Calculated properties

Formula; Space group; System; Functional; Cell volume per atom [Å³ per atom]
CdCl2-type nickel(IV) oxide; -; -; r2SCAN+rVV10; 9.7
C₂F₆S; P2₁/m, monoclinic; under 4 GPa; r2SCAN+rVV10; 11.0